First-principles data

Task: estimate the r2SCAN+rVV10 result for monoclinic Hf0.5Zr0.5O2, space group P21/c, with Ce substituted on 9.38% of the cation sublattice (stress-free, one quasi-random Zr15Hf14Ce3O64 cell) (remark: not checked against measurements).
Answer: energy relative to the polar Pca21 phase -16.3 meV per formula unit